Simulation summary

| formula | symmetry | system | theory | remark | thermopower at 900 K for a doping level of 1e+18 cm⁻³ [μV K⁻¹] | thermopower at 900 K for a doping level of 1e+19 cm⁻³ [μV K⁻¹] | thermopower at 900 K for a doping level of 1e+20 cm⁻³ [μV K⁻¹] | thermopower at 900 K for a doping level of 1e+21 cm⁻³ [μV K⁻¹] |
|---|---|---|---|---|---|---|---|---|
| Sr3AlHO4 | I4/mcm | electrons | r2SCAN + SOC | - | -781 | -583 | -385 | -192 |
| ZnBeSe2 | No. 115 | holes | HSE06 + SOC | - | 650 | 454 | 268 | 123 |
| Ba2Zr3O8 | No. 12 | holes | HSE06 + SOC | - | 848 | 650 | 451 | 253 |
| K2CuNbSe4 | No. 70 | holes | HSE06 + SOC | - | 777 | 578 | 381 | 192 |
| BaGaTaO5 | No. 15 | holes | HSE06 + SOC | - | 827 | 629 | 431 | 236 |
| BaMg2Si2 | No. 139 | holes | HSE06 + SOC | - | 4 | 5 | 9 | 34 |
| NdOCl | P4/nmm | holes | r2SCAN + SOC | - | 873 | 675 | 476 | 278 |
| Y2O2(CN2) | P-3m1 | electrons | r2SCAN + SOC | - | -656 | -459 | -271 | -130 |
| HgCdS2 | Pna21 | holes | r2SCAN + SOC | The undoped crystal's own electrons and holes change the coefficient by 10 μV/K or more up to 10¹⁹ per cm³ at 900 K, and the second set's often at heavier doping and lower temperature too. Those values hang on the gap, and on giving electrons and holes the same relaxation time. r2SCAN usually makes a gap too narrow. HSE06 gives these bands a gap of 1.33 eV | 129 | 507 | 324 | 143 |
| anatase-type tantalum oxynitride | - | holes | r2SCAN + SOC | - | 672 | 475 | 284 | 146 |
| C12H22CaO14 | C2 | electrons | HSE06 + SOC | - | -751 | -553 | -354 | -153 |
| PrCuO2 | No. 166 | electrons | r2SCAN + SOC | - | -694 | -496 | -301 | -129 |